- Hf-doped layered hexagonal Al0.67Sc0.33N with charge-compensating cation vacancies (Hf on 6.25%, vacancies on 2.08% of cation sites), layers held flat, fully relaxed, single Al28Sc16Hf3N48 SQS: r2SCAN meta-GGA (remark: not checked against measurements) total energy relative to the wurtzite structure 58.5 meV per formula unit
- planar-constrained hexagonal h-AlN with 8.33% of the cations replaced by Zn and 8.33% by Ti, fully relaxed, single Al40Zn4Ti4N48 SQS: r2SCAN meta-GGA (remark: not checked against measurements) total energy relative to the wurtzite structure 185.1 meV per formula unit
- Sc-doped layered hexagonal AlN (33.3% of cation sites, layers held flat), fully relaxed, single Al32Sc16N48 SQS: HSE06 on r²SCAN+rVV10 geometries (remark: not checked against measurements) total energy relative to the wurtzite structure 74.1 meV per formula unit
- layered hexagonal (held flat) ZnO with Li on 4.17% of the cation sites and In on 4.17% of the cation sites, stress-free, one quasi-random Zn44Li2In2O48 cell: DFT (PBEsol) (remark: not checked against measurements) total energy relative to the wurtzite structure 102.4 meV per formula unit